First-principles data

| Compound | Space group | Method | Incompressibility [GPa] | experiment |
|---|---|---|---|---|
| B6N3As2P | P31m | PET-OMat-S (machine-learned potential) | 187 | - |
| CoCu | P2/m | MEAM (force field) | 180 | - |
| A15 Ta3Au | - | SevenNet-0 (machine-learned potential) | 202 | - |
| SnC3Si12 | P3m1 | PET-OMat-S (machine-learned potential) | 88 | - |
| BaSrF2Cl2 | Imma | DFT (PBE) | 42 | - |
| InAlS3 | R-3 | DFT (PBE) | 81 | - |
| Ga5P4As | I-4 | PET-OMat-S+D3(BJ) (machine-learned potential) | 78 | - |
| Ga3AlN4 | C2/m | SevenNet-l3i5 (machine-learned potential) | 222 | - |
| Y2Sc3N5 | C2/m | PET-MAD-S 1.6 (machine-learned potential) | 163 | - |
| AlGaSbBi | I212121 | PET-OMat-S+D3(BJ) (machine-learned potential) | 47 | - |
| Ba2SrPt3Sb3 | R32 | DFT (PBEsol) | 66 | - |
| CdZn4S3Te2 | R3m | Stillinger-Weber (force field) | 91 | - |
| Sn3Ge9Si4 | P3m1 | GFN1-xTB (tight binding) | 67 | - |
| Te11Se | C2 | PBE+D3(BJ) | 34 | - |
| ScInGa2O6 | P-3m1 | DFT (PBEsol) | 194 | - |
| YAlO3 | R32 | SevenNet-l3i5 (machine-learned potential) | 163 | YAlO3 (Pnma): bulk modulus 192 GPa |
| InGa2Al3P6 | Cm | DFT (PBE) | 77 | - |
| Au4Ag | R-3m | DFT (PBEsol) | 164 | - |
| MgCd2Zn3O6 | Cm | DFT (PBEsol) | 123 | - |
| L10 NiPd | P4/mmm | DFT (PBEsol) | 210 | - |
| cubic AlN | F-43m | SevenNet-l3i5 (machine-learned potential) | 205 | AlN (wurtzite, P63mc): bulk modulus 210.4 GPa (derived from measured elastic constants) |
| TeSe | C2 | DFT (LDA) | 39 | - |
| Bi2O2Se | Fmmm | DFT (PBEsol) | 87 | - |
| MgZnO2 | P-4m2 | MACE-MPA-0 (machine-learned potential) | 120 | - |
| ThRu2Ge2 | I4/mmm | PET-OMat-S (machine-learned potential) | 155 | - |
| Mg3Cd5S8 | Pm | PET-OMAD-S+D3(BJ) (machine-learned potential) | 63 | - |
| Sn3Si5 | P-43m | PET-OMAD-S (machine-learned potential) | 64 | - |
| Bi4S3Te3 | C2/m | PET-OMAD-S+D3(BJ) (machine-learned potential) | 42 | - |
| Ni4HfZrSi4 | Cmmm | MACE-MPA-0 (machine-learned potential) | 160 | - |
| Pd2Ni3 | C2/m | MACE-MPA-0 (machine-learned potential) | 179 | - |
| Si3C2Sn | P3m1 | DFT (PBE) | 103 | - |
| AlIn2Ga2P5 | I-4m2 | DFT (PBE) | 70 | - |